Computed values

rVV10 run on Sn2ZrF8 in C2/m, two-dimensional crystal, N = 2 layers finished: ionization energy = 6.59 eV
HSE06 run on Cs2AgCuO4 in Amm2, (010) surface, 5.2 Å slab finished: ionization energy = 4.19 eV